First-principles data

LAK on r2SCAN geometries run on amorphous indium gallium zinc oxide with an atomic ratio of In:Ga:Zn = 2:1:3, In atom (bonded to 5 O at 2.09 to 2.22 Å), quenched sample no. 6, free of defects (remark: such values missed their lab check, which had only other elements; a learned potential made the glass; the sign means little, as η is near 1) finished: ¹¹⁵In NQCC (C_Q) = 221 MHz
LAK on r2SCAN geometries run on amorphous indium-gallium oxide (2:1 In:Ga), In atom (bonded to 5 O; 3.11 Å from the defect) at interstitial H (charge -1; as a hydroxyl; nearest metals In at 2.8 Å, In at 2.9 Å, Ga at 2.9 Å, In at 3.0 Å and In at 3.1 Å) (remark: such values missed their lab check, which had only other elements; a learned potential made the glass; metals trap two of the electrons, and in HSE06 such forms are almost never as stable as charge +1; includes a lasting rearrangement of the glass) finished: ¹¹⁵In NQCC (C_Q) = 328 MHz
HSE06 on r2SCAN geometries run on amorphous In-Ga-Zn oxide (In:Ga:Zn = 3:2:1), In atom (bonded to 6 O; 3.30 Å from the defect) at an O vacancy holding two H (charge 0; as two H on metals; the missing O was bonded to 1 In, 1 Ga and 1 Zn; nearest metals Ga at 1.8 Å, Zn at 1.9 Å, In at 2.2 Å, Ga at 3.2 Å and Ga at 3.5 Å) (remark: such values missed their lab check, which had only other elements; a learned potential made the glass; the sign means little, as η is near 1) finished: ¹¹⁵In NQCC (C_Q) = -238 MHz
HSE06 on r2SCAN geometries run on amorphous In-Zn oxide (In:Zn = 5:1), In atom (bonded to 5 O; 3.91 Å from the defect) at an O vacancy holding one H (charge -1; as H on metal; the missing O was bonded to 3 In; nearest metals In at 1.7 Å, In at 1.9 Å, In at 2.3 Å, Zn at 3.0 Å and In at 3.8 Å) (remark: such values missed their lab check, which had only other elements; a learned potential made the glass; it may ionize in a larger cell; metals trap two of the electrons, and in HSE06 such forms are almost never as stable as charge +1) finished: ¹¹⁵In NQCC (C_Q) = 184 MHz
LAK on r2SCAN geometries run on amorphous In-Ga-Zn oxide (In:Ga:Zn = 2:3:1), In atom (bonded to 5 O; to 6 O without the defect; 3.72 Å from the defect) at an O vacancy holding one H (charge +1; as H on metal; the missing O was bonded to 1 In, 2 Ga and 1 Zn; nearest metals Ga at 1.8 Å, Zn at 2.2 Å, In at 2.4 Å, Ga at 3.1 Å and Zn at 3.5 Å) (remark: such values missed their lab check, which had only other elements; a learned potential made the glass; includes a lasting rearrangement of the glass) finished: ¹¹⁵In NQCC (C_Q) = 143 MHz
LAK on r2SCAN geometries run on amorphous indium-zinc oxide (1:1 In:Zn), In atom (bonded to 6 O; 3.72 Å from the defect) at an O vacancy (charge 0; the missing O was bonded to 2 In and 2 Zn; nearest metals In at 1.7 Å, In at 2.0 Å, Zn at 2.1 Å, Zn at 2.5 Å and In at 3.6 Å) (remark: such values missed their lab check, which had only other elements; a learned potential made the glass) finished: ¹¹⁵In NQCC (C_Q) = 161 MHz
r²SCAN run on amorphous In-Ga-Zn oxide (In:Ga:Zn = 10:1:1), In atom (bonded to 6 O; 3.83 Å from the defect) at an O vacancy holding one H (charge +1; as H on metal; the missing O was bonded to 1 In, 1 Ga and 1 Zn; nearest metals Ga at 1.8 Å, Zn at 2.0 Å, In at 2.2 Å, In at 3.3 Å and In at 3.7 Å) (remark: such values missed their lab check, which had only other elements; a learned potential made the glass; the structure isn't a minimum in HSE06) finished: ¹¹⁵In NQCC (C_Q) = -323 MHz, asymmetry parameter η of the electric field gradient tensor = 0.83
LAK on r2SCAN geometries run on amorphous indium-zinc oxide (2:1 In:Zn), In atom (bonded to 4 O at 2.03 to 2.10 Å), quenched sample no. 6, free of defects (remark: such values missed their lab check, which had only other elements; a learned potential made the glass) finished: ¹¹⁵In NQCC (C_Q) = 153 MHz
LAK on r2SCAN geometries run on In2O3 in the amorphous phase, In atom (bonded to 6 O; 3.66 Å from the defect) at an O vacancy with one H 3.3 Å away (charge -1; as H on metal; the missing O was bonded to 3 In; the metals nearest to the vacant site are In at 1.4 Å, In at 1.9 Å, In at 2.3 Å, In at 3.1 Å and In at 3.8 Å) (remark: such values missed their lab check, which had only other elements; a learned potential made the glass; metals trap two of the electrons, and in HSE06 such forms are almost never as stable as charge +1; the sign means little, as η is near 1) finished: ¹¹⁵In NQCC (C_Q) = 117 MHz
LAK on r2SCAN geometries run on amorphous indium-gallium oxide (1:2 In:Ga), In atom (with a share of the trapped electrons; neighbours O at 2.14, 2.23, 2.25 and 2.30 Å; nearest metal Ga at 2.77 Å; 2.23 Å from the defect) at an O vacancy holding one H (charge -1; as H on metal; the missing O was bonded to 3 Ga; nearest metals Ga at 1.6 Å, In at 2.2 Å, Ga at 2.3 Å, Ga at 2.9 Å and Ga at 3.4 Å) (remark: such values missed their lab check, which had only other elements; a learned potential made the glass; metals trap two of the electrons, and in HSE06 such forms are almost never as stable as charge +1) finished: ¹¹⁵In NQCC (C_Q) = -217 MHz, asymmetry parameter η of the electric field gradient tensor = 0.57
LAK on r2SCAN geometries run on amorphous In-Ga oxide (In:Ga = 1:1), In atom (bonded to 5 O; 3.95 Å from the defect) at interstitial H (charge +1; as a hydroxyl; nearest metals Ga at 2.4 Å, Ga at 2.4 Å, In at 2.8 Å, In at 2.9 Å and Ga at 3.0 Å) (remark: such values missed their lab check, which had only other elements; a learned potential made the glass; includes a lasting rearrangement of the glass; the sign means little, as η is near 1) finished: ¹¹⁵In NQCC (C_Q) = -188 MHz
LAK on r2SCAN geometries run on amorphous indium gallium zinc oxide with an atomic ratio of In:Ga:Zn = 1:3:6, In atom (bonded to 5 O; 3.08 Å from the defect) at an O vacancy (charge +2; the missing O was bonded to 1 In and 3 Zn; nearest metals Zn at 2.2 Å, Zn at 2.2 Å, Zn at 2.3 Å, In at 2.4 Å and Zn at 3.0 Å) (remark: such values missed their lab check, which had only other elements; a learned potential made the glass; includes a lasting rearrangement of the glass) finished: ¹¹⁵In NQCC (C_Q) = -358 MHz
LAK on r2SCAN geometries run on amorphous In-Ga oxide (In:Ga = 3:1), In atom (bonded to 6 O at 2.10 to 2.36 Å), defect-free, quenched sample 7 (remark: such values missed their lab check, which had only other elements; a learned potential made the glass) finished: ¹¹⁵In NQCC (C_Q) = -242 MHz
r²SCAN run on amorphous In-Zn oxide (In:Zn = 1:2), In atom (bonded to 4 O and 1 H; to 5 O without the defect; 1.86 Å from the defect) at an O vacancy holding two H (charge 0; as two H on metals; the missing O was bonded to 2 In and 1 Zn; nearest metals Zn at 1.8 Å, In at 1.9 Å, In at 2.4 Å, In at 3.1 Å and Zn at 3.6 Å) (remark: such values missed their lab check, which had only other elements; a learned potential made the glass) finished: ¹¹⁵In NQCC (C_Q) = -97 MHz, asymmetry parameter η of the electric field gradient tensor = 0.16
HSE06 on r2SCAN geometries run on amorphous In-Ga-Zn oxide (In:Ga:Zn = 4:1:1), In atom (bonded to 5 O; to 6 O without the defect; 2.80 Å from the defect) at an O vacancy holding two H (charge 0; as two H on metals; the missing O was bonded to 3 In and 1 Zn; nearest metals In at 2.2 Å, Zn at 2.2 Å, In at 2.3 Å, In at 2.5 Å and Ga at 3.2 Å) (remark: such values missed their lab check, which had only other elements; a learned potential made the glass) finished: ¹¹⁵In NQCC (C_Q) = 312 MHz